Calculated properties

| Compound | Case | Theory | Remark | Result |
|---|---|---|---|---|
| substitutional P impurity at a lattice site 2.1 Å beneath the (0001) surface of Ru | - | r²SCAN+rVV10 on rescaled rev-vdW-DF2 geometries | the same calculation in rev-vdW-DF2 missed its lab check on pure metals | ΔE for host + PH3(g) → host with P in place of one Ru + 3/2 H2(g) + Ru(s) 0.10 eV; E_segr from a like site at 4.2 Å depth to this site (negative if exothermic) -0.33 eV |
| W substituting for one Co atom at a depth of 3.8 Å in Co/Si-terminated CoSi2(110) | - | RPBE on rescaled rev-vdW-DF2 geometries | the same calculation in rev-vdW-DF2 missed its lab check on pure metals; metastable, as the impurity lies lower away from the site | substitution energy ΔE_sub (W source: solid W, Co sink: bulk ferromagnetic Co) 2.49 eV |
| single Al_Si defect 2.5 Å beneath the Si-terminated t-WSi2(112) surface | - | r²SCAN+rVV10 on rescaled rev-vdW-DF2 geometries | the same calculation in rev-vdW-DF2 missed its lab check on pure metals | formation energy of substitutional Al on the Si site (referenced to the elemental solids) 0.11 eV; E_segr from a like site at 4.4 Å depth to this site (negative if exothermic) 0.00 eV |
| one sulfur atom incorporated on the titanium sublattice of C54-type TiSi2 at 1.0 Å below the silicon-terminated (111) face | a < b < c setting, S relaxes off-site | rev-vdW-DF2 | this method missed its lab check on pure metals; the clean surface is partly reconstructed; metastable, as the impurity lies lower away from the site | substitution energy of S for Ti (S referenced to gas-phase H2S minus H2, Ti to solid Ti) 1.31 eV; E_segr from a like site at 4.7 Å depth to this site (negative if exothermic) -2.31 eV |
| I in place of one Si atom in the top plane of the Ni/Si-terminated NiSi(111) surface | axes b < a < c, I relaxes off the site | RPBE on rescaled rev-vdW-DF2 geometries | the same calculation in rev-vdW-DF2 missed its lab check on pure metals | I_Si defect formation energy with chemical potentials fixed by gas-phase HI minus ½ H2 for I and the elemental solid for Si 0.00 eV; E_segr from a like site at 4.9 Å depth to this site (negative if exothermic) -3.88 eV |
| In in place of one Si atom 0.4 Å below the Si-terminated TaSi2(10-12) surface | - | RPBE on rescaled rev-vdW-DF2 geometries | the same calculation in rev-vdW-DF2 missed its lab check on pure metals | ΔE for host + InH3(g) → host with In in place of one Si + 3/2 H2(g) + Si(s) -1.47 eV; E_segr from a like site at 4.2 Å depth to this site (negative if exothermic) -1.88 eV |
| Al3Ta(110) slab with one P atom substituted at the Ta site 4.0 Å below its Al-terminated surface | P moves off-site on relaxation | BEEF-vdW on rescaled rev-vdW-DF2 geometries | the same calculation in rev-vdW-DF2 missed its lab check on pure metals | ΔE for host + PH3(g) → host with P in place of one Ta + 3/2 H2(g) + Ta(s) 1.98 eV |
| As substituting for one Si atom at a depth of 2.6 Å in Si/Ti-terminated Ti5Si3(0001) | - | r²SCAN+rVV10 on rescaled rev-vdW-DF2 geometries | the same calculation in rev-vdW-DF2 missed its lab check on pure metals; the slab may have a lower magnetic state | ΔE for host + AsH3(g) → host with As in place of one Si + 3/2 H2(g) + Si(s) -1.15 eV; E_segr from a like site at 5.1 Å depth to this site (negative if exothermic) 0.03 eV |
| Al/Ru-terminated RuAl(110) with one Ru atom 2.1 Å below the surface replaced by B | B moves off-site on relaxation | rev-vdW-DF2 | this method missed its lab check on pure metals | ΔE for host + BH3(g) → host with B in place of one Ru + 3/2 H2(g) + Ru(s) -0.12 eV; E_segr from a like site at 4.2 Å depth to this site (negative if exothermic) -1.22 eV |
| single W-for-Si substitution in the terminating Si plane of Mo3Si(110) | - | BEEF-vdW on rescaled rev-vdW-DF2 geometries | the same calculation in rev-vdW-DF2 missed its lab check on pure metals | formation energy of substitutional W on the Si site (referenced to the elemental solids) 3.06 eV; E_segr from a like site at 3.2 Å depth to this site (negative if exothermic) 0.95 eV |
| substitutional Br impurity at a lattice site 3.6 Å beneath the (100) surface of Cu | - | r²SCAN+rVV10 on rescaled rev-vdW-DF2 geometries | the same calculation in rev-vdW-DF2 missed its lab check on pure metals | Br_Cu defect formation energy with chemical potentials fixed by gas-phase HBr minus ½ H2 for Br and the elemental solid for Cu 2.59 eV; E_segr from a like site at 5.4 Å depth to this site (negative if exothermic) 0.13 eV |
| single C-for-Sc substitution in the terminating Sc plane of ScSi(010) | axes c < a < b, C relaxes off the site | RPBE on rescaled rev-vdW-DF2 geometries | the same calculation in rev-vdW-DF2 missed its lab check on pure metals | substitution energy of C for Sc (C referenced to gas-phase CH4 minus 2 H2, Sc to solid Sc) 4.77 eV |
| Si-doped Pd(111) (one substitutional Si in the topmost layer) | - | BEEF-vdW on rescaled rev-vdW-DF2 geometries | the same calculation in rev-vdW-DF2 missed its lab check on pure metals | formation energy of substitutional Si on the Pd site (referenced to the elemental solids) -1.96 eV; E_segr from a like site at 4.5 Å depth to this site (negative if exothermic) -0.19 eV |
| W in place of one Si atom in the top plane of the Si-terminated hexagonal MoSi2(10-11) surface | - | RPBE on rescaled rev-vdW-DF2 geometries | the same calculation in rev-vdW-DF2 missed its lab check on pure metals | formation energy of substitutional W on the Si site (referenced to the elemental solids) 2.23 eV; E_segr from a like site at 4.5 Å depth to this site (negative if exothermic) -0.21 eV |
| NbSi2(10-12) slab with one As atom substituted at the Nb site 3.3 Å below its Si-terminated surface | - | BEEF-vdW on rescaled rev-vdW-DF2 geometries | the same calculation in rev-vdW-DF2 missed its lab check on pure metals; metastable, as a structure with a displaced host atom lies lower | ΔE for host + AsH3(g) → host with As in place of one Nb + 3/2 H2(g) + Nb(s) 3.36 eV |
| Ir(211) (stepped surface) with Pt on one top-plane Ir site | - | r²SCAN+rVV10 on rescaled rev-vdW-DF2 geometries | the same calculation in rev-vdW-DF2 missed its lab check on pure metals | formation energy of substitutional Pt on the Ir site (referenced to the elemental solids) -0.62 eV; E_segr from a like site at 4.6 Å depth to this site (negative if exothermic) -0.88 eV |